Simulation summary

(101) surface of α-cristobalite SiO2 with 4.9 Q³ silanols per nm², reaction O-H* + SiH2(NEt2)2 → O-SiH(NEt2)2* + H2 (first ligand exchange), cell area 1.63 nm² / transition-state theory on rev-vdW-DF2//r2SCAN+rVV10 (remark: r2SCAN+rVV10 missed its lab check on barriers) / base-10 log of the elementary-step rate constant, in s⁻¹, from the adsorbed initial state at 100 °C: -5.6 / base-10 log of the elementary-step rate constant, in s⁻¹, from the adsorbed initial state at 200 °C: -1.9 / base-10 log of the elementary-step rate constant, in s⁻¹, from the adsorbed initial state at 300 °C: 0.5 / base-10 log of the elementary-step rate constant, in s⁻¹, from the adsorbed initial state at 400 °C: 2.2
clean Si(001)-(2×1), reaction GeH4(g) → GeH3* + H* (dissociative adsorption) at the two atoms of one dimer (bare Si and bare Si), 2.36 nm² supercell / transition-state theory on rev-vdW-DF2//r2SCAN+rVV10 (remark: r2SCAN+rVV10 missed its lab check on barriers) / log10[k(800 °C)/s⁻¹], starting from the adsorbed state: 10.6 / log10[k(1000 °C)/s⁻¹], starting from the adsorbed state: 10.8
otherwise H-covered Si(001)-2×1, reaction Si3H8(g) → Si2H5* + SiH3* (dissociative adsorption; Si2H5 goes to the Si atom and SiH3 to the Ge atom) at neighbouring atoms of two dimers in one row (bare Si and bare Ge), 2.36 nm² cell / transition-state theory on r2SCAN+rVV10 (remark: this method missed its lab check on barriers; a lower path may exist) / log10[k(800 °C)/s⁻¹], starting from the adsorbed state: 10.6 / log10[k(1000 °C)/s⁻¹], starting from the adsorbed state: 10.8